Formula; Symmetry; Case; Functional; Remark; Result
non-crystalline InGaZnO4 formed by cooling at 3 kelvin per picosecond; -; Zn atom (bonded to 4 O at 1.85 to 2.08 Å), defect-free, melt-quenched sample 7; HSE06 on r2SCAN geometries; "such values missed their lab check; a learned potential made the glass"; electric quadrupole interaction constant C_Q(⁶⁷Zn) -32.3 MHz
AlH(CH3)2I* + TaI4* → Ta(CH3)I4* + AlH(CH3)I* on Al3Ta(110) (Al termination); -; -; harmonic transition-state theory on rev-vdW-DF2; "this method missed its lab check on barriers; a lower path, on which other bonds change too, may exist; no saddle, as the path falls straight to the products"; "log10 k_fwd (s⁻¹ per site, unit coverages) at 200 °C -5.4; log10 k_fwd (s⁻¹ per site, unit coverages) at 300 °C -2.6; log10 k_fwd (s⁻¹ per site, unit coverages) at 400 °C -0.6; log10 of the backward rate constant in site⁻¹ s⁻¹ at 300 °C and unit coverages 4.1"
gaseous SiCpF; -; name: (cyclopentadienyl)fluorosilicon; PBE0-D3(BJ)//ωB97X-D3(BJ); not checked against measurements; "vertical IP 8.96 eV; adiabatic ionization energy 8.09 eV"
layered hexagonal (held flat) AlN with In on 16.7% of the cation sites; -; clamped to the wurtzite phase's (0001) plane at -1% biaxial strain, one quasi-random Al40In8N48 cell; r2SCAN+rVV10; not checked against measurements; energy relative to the wz film 585.5 meV per formula unit
SrRuO3/t-BaTiO3 (P4mm)/SrRuO3 (001) junction with SrO-terminated electrodes at zero bias (short circuit); -; 17 cation planes thick, ending in TiO2, cubic perovskite SrRuO3 strained to fit the film, abrupt single-domain model, with Zr in place of all the outermost cations at its top interface, polarized away from the top interface; TASK on r2SCAN+rVV10 geometries; "not checked against measurements; a band edge is near the Fermi level in r2SCAN+rVV10, so carriers may spill into the film"; top-contact Schottky barrier for electrons minus that of the stoichiometric contact -0.22 eV
reaction Mn(OH)2(g) + e⁻ → Mn(OH)⁺(g) + OH⁻(g) + e⁻; -; -; r2SCAN-D4//ωB97X-D3(BJ); not checked against measurements; thermochemical reaction threshold ΔE(0 K) 10.21 eV
cubic silicon carbide (SiC); F-43m; C primary knock-on atom (PKA), struck atom bonded to 4 Si, 18.8 eV transferred, single event, 184 atoms per cell, 0 K, initial momentum ~3° off [100] and 52° off the direction to a bonded atom, C lying 4.3 Å downrange at a lateral offset of 0.2 Å; r2SCAN molecular dynamics; -; recoil atom kinetic energy after 271.61 fs 0.11 eV
gas-phase reaction SiF3(dmp) → SiF3 + dmp; -; dmp: 3-dimethylaminopropyl; ωB97M(2)//PBE0-D3(BJ); not checked against measurements; BDE_298 436.4 kJ mol⁻¹
H-terminated Si0.5Ge0.5(100)-(2×1) (one H per dimer atom); -; "band of the antisymmetric N-C stretch of CH3 bonded to N (mixed with the skeletal bend at Hf bonded to three N and Si; rock of CH3 bonded to N; 3 modes per cell) at the reacting site after the step Si-H* + Hf(NMe2)4 → Si-Hf(NMe2)3* + HNMe2, lateral cell size 1.2 nm²"; DFT-PBEsol; "one random arrangement of the alloy; the product may have lower forms"; average bond length for the stretching mode 1.443 angstrom
P21/c Hf0.5Zr0.5O2 with 6.25% of the cations replaced by Ho, charge-balanced by O vacancies at 1.56% site concentration; -; zero stress, one Hf15Zr15Ho2O63 special quasirandom structure (SQS); DFT-r2SCAN; not checked against measurements; ⟨ε∞⟩ 4.62
diamond-cubic germanium; Fd-3m; boron–vacancy pair, experimental lattice parameters, q = 0, S = 1/2, approximately Cs symmetry; DD-PBE0 on HSE06 geometries; sensitive to the k-mesh; "total boron spin population 0.01 electrons; total germanium spin population 0.99 electrons"
Si2N2O; Cmc21; Cu on Si's site, charge -1, spin 1, about C1 symmetry, nucleus: N with 2 Si at 1.69 Å and 1 Cu at 1.89 Å, 1.89 Å from the atom with the most spin; PBEsol on HSE06 geometries; -; "isotropic ¹⁴N hfcc 18.7 MHz; nitrogen-14 anisotropic hyperfine parameter (A∥ − a)/2 5.46 MHz; CQ(¹⁴N) -1.64 MHz; spin density integrated over the atom's Voronoi cell 0.325 electrons"
niobium-doped R3m InGaZnO4 with a dopant concentration of 3.1×10²¹ cm⁻³ (25% of the gallium sites); -; crystal with Ga and Zn in separate layers, periodic array of neutral dopants, at the undoped r2SCAN lattice, site symmetry m; DFT-r2SCAN; "not checked against measurements; another form is close in energy, and other methods may prefer it"; "average relative lattice constant change expected on relaxing the supercell 1.144 %; strain along the c axis if the cell were allowed to relax 0.945 %; relative change in lattice parameter perpendicular to c at zero stress 1.244 %; linear lattice dilation per unit dopant density 3.73 Å^3; calculated lattice-strain component of ΔEg upon doping -0.127 eV"
unpassivated silicon (100) in the p(2×2) tilted-dimer structure; -; O atom (bonded to H and O) of intact adsorbed H2O2, at a coverage of 0.85/nm²; r2SCAN on r2SCAN+rVV10 geometries; at best metastable, as a reacted form is lower; net Bader charge of the oxygen atom in the ground state -0.56 e
amorphous Si3N4 with 4.3×10¹⁴ cm⁻² NH2 and 4.3×10¹⁴ cm⁻² NH; -; "H2 adsorbed on a full inhibitor layer of butanoic acid (bound by nPrCOOH + NH2* → C4H7O2* + NH3; 4.3 per nm²), lateral cell area: 1.16 nm²"; ωB97M-V//r2SCAN+rVV10; "r2SCAN+rVV10 missed its lab check on layers' densities and losses; one patch of a glass that a learned potential made; the slab has a lower form"; molecular ΔE_ads (negative for binding) -0.10 eV
hydrogen at the asymmetric Σ75 (3 -4 0)/(2 -11 10) grain boundary with 52.2° misorientation in body-centered cubic molybdenum; -; lowest configuration found in the search, areal density 2.69 solute atoms/nm²; LAK + Landauer transport; the same calculation in r2SCAN missed its lab check on pure metals' clean boundaries; "change in specific resistance relative to the clean grain boundary 0.024 fΩ m²; Sharvin-corrected specific resistance 1.02 fΩ m²; average probability that an electron coming from the (3 -4 0) grain is reflected 54.1 %; average probability that an electron coming from the (2 -11 10) grain is reflected 53.4 %; Landauer conductance per unit area 0.5257 ×10¹⁵ S/m²"
gas-phase reaction ZrCl3(OEt) → ZrCl2(OEt) + Cl; -; -; PBE0-D3(BJ); not checked against measurements; "BDE_298 483.2 kJ mol⁻¹; reaction entropy at 298 K and 1 bar 149 J/(mol K)"
Si(CH3)(OH) adsorbed on the W (110) facet; -; -; rev-vdW-DF2; -; "total net Bader charge summed over the adsorbate atoms -0.27 e; work-function difference between the surface with and without the adsorbate, one adsorbate per 1.14 nm² -0.43 eV; maximum harmonic vibrational wavenumber of the adsorbate 3572 1/cm"
O vacancy in the vicinity of the a-InGaZnO4/a-SiO2 interface; -; a-InGaZnO4 side, 1.3 Å from interface 1, local coordination 1 Ga + 2 In; DFT-HSE06; "one site in one model; a metastable level; the glass itself may hold the carrier; not converged with the cell's size; this method missed its lab check; includes rebonding"; "unrelaxed trap level (+1 → 0, initial-state geometry) above the valence band top of amorphous InGaZnO4 3.40 eV; Franck-Condon relaxation energy in charge state 0 after the vertical transition from +1 1.26 eV; unrelaxed trap level (0 → +1, initial-state geometry) above the valence band top of amorphous InGaZnO4 0.82 eV; Franck-Condon relaxation energy in charge state +1 after the vertical transition from 0 1.32 eV; 1D configuration coordinate offset ΔQ, charge states +1/0 17.3 amu^½ Å"
monoclinic ordered In0.125Al0.875N; Cm; aluminum-site arsenic, alloy with ordered site occupancy, 2a crystallographic site with 4 adjacent nitrogen atoms, 1.91 Å away on average; DFT-HSE06; the host's gap may be too narrow; "charge-state transition level (0/2+) referenced to the VBM 2.83 eV; charge-state transition level (0/2+) under the CBM 1.72 eV"
H loss from cyclo[CH2CH2CH2CHCH]* to the surface, giving cyclo[CH2CH2CHCHCH]* + H*, on Al/Co-terminated CoAl(110); -; -; optB88-vdW//rev-vdW-DF2; not checked against measurements; energy change of the surface reaction, each species adsorbed on its own -0.14 eV
gas-phase reaction BMe2(OiPr) → BMe2(OH) + propene; -; -; ωB97M-V//PBE0-D3(BJ); not checked against measurements; "HTS − H_reactants at 298 K, single step 256.8 kJ mol⁻¹; one-step Gibbs energy of the transition state relative to the reactants at 298 K and 1 bar 252 kJ mol⁻¹; one-step Gibbs energy of the transition state relative to the reactants at 500 K and 1 bar 250 kJ mol⁻¹; one-step Gibbs energy of the transition state relative to the reactants at 700 K and 1 bar 248 kJ mol⁻¹"
gas-phase dissociative ionization e⁻ + TaCl4(acac) → TaCl4⁺ + acac + 2 e⁻; -; acac: acetylacetonato; PBE0-D3(BJ)//ωB97X-D3(BJ); not checked against measurements; thermochemical reaction threshold ΔE(0 K) 11.40 eV
CH3Cl_ads → CH3_ads + Cl_ads on silicon-terminated NiSi2(111); -; -; RPBE//rev-vdW-DF2; not checked against measurements; energy change of the surface reaction, each species adsorbed on its own -1.97 eV
polar orthorhombic Hf0.5Zr0.5O2 (space group 29) with cation-site Gd at 6.25% and compensating O vacancies on 1.56% of the O sublattice; -; (001)-oriented film at -3% epitaxial strain, biaxial, one Hf15Zr15Gd2O63 special quasirandom structure, uniform switching in which polar layers become spacers and vice versa; DFT-r2SCAN; "the same calculation in r2SCAN+rVV10 missed its lab check; real films switch at far lower fields"; "intrinsic switching field from the maximum slope of the energy path, forward 11.4 MV/cm; intrinsic coercive field for backward switching, from the steepest slope of the energy path 7.3 MV/cm"
initially clean NiAl(110) after adsorption of 17.3 Cl atoms per nm²; -; lateral cell area of 0.92 nm²; r2SCAN+rVV10; a rebuilt layer, which a real surface needn't reach; "average Bader charge before modification on lifted surface Al bonded to 4 added Cl 1.51 e; final mean Bader charge on lifted surface Al with 4 bonds to added Cl 2.46 e"
ferroelectric orthorhombic hafnium oxide; -; cobalt in an interstitial position, lowest-energy state along the hop path; DFT-r2SCAN; "the supercell may bias an open shell's anisotropy; not checked against measurements"; "lowest eigenvalue of the elastic dipole tensor in charge state +3, with the Fermi level at the VBM (positive for lattice expansion) 12.0 eV; elastic dipole P_mid (intermediate eigenvalue, positive for outward expansion of the crystal), charge +3, EF = VBM 15.8 eV; largest principal elastic dipole component, q = +3, Fermi level referenced to and set at the VBM (positive sign for lattice dilation) 37.7 eV"
Li13Sn5; P-3m1; r2SCAN structure; HSE06 + Boltzmann transport with a constant relaxation time; "the same calculation in r2SCAN missed its lab check on Hall coefficients for a constant mean free path; so anisotropic that a polycrystal's value can lie far from the mean"; "ordinary low-field Hall coefficient RH for B ∥ a at 295 K (negative for electrons) 4.06 ×10⁻¹⁰ m³/C; low-field ordinary Hall coeff. (295 K, B ∥ c, n-type negative) 2.66 ×10⁻¹⁰ m³/C; ordinary Hall coefficient R0 in the weak-field limit at 295 K, averaged over directions (negative for electron-like carriers) 3.60 ×10⁻¹⁰ m³/C"
lone chromium atom on a free-standing one-layer InSe membrane with one missing Se atom in the top face; -; adsorbed from above; r2SCAN+rVV10; -; "net Bader charge of Cr 0.67 e; Cr magnetic moment (Hirshfeld) 4.14 μ_B; total magnetic moment 4 μ_B; nearest-neighbor Cr–Se distance 2.65 angstrom; nearest-neighbor Cr–In distance 2.70 angstrom"
initially clean wurtzite ZnO(10-10) surface after adsorption of 8.9 HF molecules per nm²; -; lateral cell area of 1.34 nm²; r2SCAN+rVV10; a rebuilt layer, which a real surface needn't reach; "mean QTAIM (Bader) atomic charge in the starting surface, surface Zn subsequently bonded to 2 added F 1.29 e; ⟨q_Bader⟩ after modification, surface Zn coordinated by 2 added F 1.37 e; dbb(Zn–O), mean over intact back bonds, before modification, surface Zn bonded to 2 added F 2.009 angstrom; ⟨d(Zn–O)⟩ of the intact back bonds after modification for surface Zn bonded to 2 of the added F atoms 1.943 angstrom"
hexagonal ruthenium (Ru); P63/mmc; hop of a single Ti impurity into an adjacent Ru vacancy, d = 2.64 Å, Δ(x, y, z) = (0.33, 0.67, 0.5) in fractional coordinates; DFT-PBEsol; not checked against measurements; forward hop barrier 0.73 eV
aqueous conversion of [Hf(NH2O)(OH)3(H2O)2] (distorted pentagonal bipyramidal, singlet, ligand bound by 1 O on N and 1 amine N) to [Hf(NH2O)(OH)3(H2O)] (trigonal prismatic, singlet, ligand bound by 1 O on N and 1 amine N); -; "balanced by liquid water; ligand, in any protonation state: hydroxylamine"; r2SCAN-D4/SMD//B3LYP-D4 with no outer waters; not checked against measurements; standard ΔG at 25 °C 8.0 kJ mol⁻¹